Task: estimate the PET-OMAD-S (machine-learned potential) result for Al$_2$In$_3$AsN$_2$P$_2$ (space group Cm).
Answer: atomic volume 19.1 Å³ per atom